Q: What does r²SCAN give for CsOsBr<sub>6</sub> (space group R-3m, no. 166) (external pressure of 4 GPa)?
A: The volume is 30.9 Å³ per atom.

Task: estimate the r²SCAN result for Ba3Fe2O5 (space group Immm).
Answer: net magnetic moment 0.76 μB per atom

Task: estimate the SevenNet-0 (machine-learned potential) result for MnFe5Pd2 (space group Pmmm) (-2% biaxial strain in the (001) plane).
Answer: volume 12.9 Å³ per atom

Task: estimate the GGA-PBEsol result for Ti3MoCo2Si3 (space group Amm2) (+2% biaxial strain in the (001) plane).
Answer: density of states within about 0.2 eV of the Fermi level 0.606 states/eV per atom, energy relative to the unstrained cell 11.40 meV/atom and mean in-plane stress, positive in tension 6.598 GPa

Q: What does LDA give for MnPd2Al (space group P4/mmm) (remark: not the ground state)?
A: The volume is 13.7 Å³ per atom.

Q: What does LDA give for Cu<sub>3</sub>Sn<sub>2</sub>Sb (space group P4/mmm, no. 123) (remark: doubtful)?
A: The density of states within about 0.2 eV of the Fermi level is 0.378 states/eV per atom.

Task: estimate the GGA-PBEsol result for BeAu<sub>2</sub>SiTeSe<sub>3</sub> (space group P1, no. 1).
Answer: volume 22.7 Å³ per atom

Task: estimate the r²SCAN result for AgSb2PSe2 (space group I-4m2).
Answer: density 5.595 g/cm³, mean distance to the nearest neighbour 2.669 Å, lattice constant a 4.884 Å, lattice constant c 13.44 Å and mean distance from the Sb site to its 4 nearest neighbours 2.686 Å

Task: estimate the r²SCAN result for La<sub>2</sub>TiZnSb<sub>2</sub>O<sub>2</sub> (space group P-4m2, no. 115).
Answer: formation energy -1.97 eV per atom

Q: What does CHGNet 0.3.0 (machine-learned potential) give for Mg4Zn3O7 (space group R3m) (-4.5% biaxial strain in the (11-20) plane)?
A: The energy relative to the unstrained cell is 36.23 meV/atom and the mean in-plane stress, positive in tension is -13.77 GPa.

Q: What does BEEF-vdW give for HfNiSi3 (space group Cmmm)?
A: The formation energy is -0.48 eV per atom.

Task: estimate the LDA result for NpH<sub>3</sub> (space group P-3m1, no. 164).
Answer: volume 9.0 Å³ per atom

Q: What does GGA-PBEsol give for CoPdNi (space group Imm2, no. 44) (+0.8% equibiaxial strain in (001))?
A: The density of states within about 0.2 eV of the Fermi level is 0.948 states/eV per atom, the mean Fermi velocity is 3.132 10⁵ m/s, the spin polarisation near the Fermi level is -69.55 %, the largest spin moment on one atom is 1.863 μB, the magnetocrystalline anisotropy (positive for an easy axis) is 0.009 meV/atom and the magnetocrystalline anisotropy per volume (positive for an easy axis) is 0.118 MJ/m³.

Q: What does LAK give for TiGeSi<sub>2</sub>O<sub>8</sub> (space group Pm, no. 6) (remark: doubtful: it includes the strain energy of another functional's geometry)?
A: The formation energy is -2.70 eV per atom.

Q: What does PBEsol+DMFT give for B20 CoSi?
A: The largest lasting moment of a d shell in the paramagnet is 0.080 μB, the largest instantaneous moment of a d shell is 1.314 μB and the mass enhancement of the quasiparticles is 1.283.

Task: estimate the HSE result for K<sub>2</sub>Cd (space group P6/mmm, no. 191).
Answer: volume 45.5 Å³ per atom

Task: estimate the PET-OMat-S (machine-learned potential) result for Sc<sub>4</sub>SnC<sub>2</sub>Se (space group P-6m2, no. 187).
Answer: shear modulus (Hill average) 69.29 GPa, Young's modulus (Hill average) 168.1 GPa, elastic constant C11 203.8 GPa, elastic constant C12 50.44 GPa, elastic constant C13 40.84 GPa and elastic constant C33 206.6 GPa

Q: What does LDA give for FeTeCl<sub>7</sub> (space group P1, no. 1) (external pressure of 8 GPa)?
A: The net magnetic moment is 0.56 μB per atom.

Task: estimate the GGA-PBEsol result for ordered Ge<sub>0.5</sub>Sn<sub>0.5</sub>Te (space group P4/mmm, no. 123) ([001]–[110] shear strain: +4.5%).
Answer: energy relative to the unstrained cell 3.899 meV/atom and shear stress 0.980 GPa

Q: What does HSE give for CoCu2Al4 (space group Cmmm)?
A: The density of states within about 0.2 eV of the Fermi level is 0.195 states/eV per atom.

Task: estimate the BEEF-vdW result for Sc<sub>2</sub>Se<sub>3</sub> (space group Fddd, no. 70) (uniaxial [001] strain of +1.5%) (remark: doubtful).
Answer: mean electron effective mass 0.48 electron masses

Q: What does GGA-PBEsol give for Fe<sub>2</sub>PtAl<sub>3</sub> (space group P4/mmm, no. 123)?
A: The volume is 12.3 Å³ per atom.

Task: estimate the MACE-MPA-0 (machine-learned potential) result for Co<sub>2</sub>NiSn (space group P4/mmm, no. 123) (same cell size and shape as Co<sub>2</sub>NiGa).
Answer: lowest optical phonon at the zone centre (negative if imaginary) 153.4 cm⁻¹

Task: estimate the TASK result for Ni<sub>8</sub>N (space group Fm-3m, no. 225) (FM).
Answer: calculated band gap 0.00 eV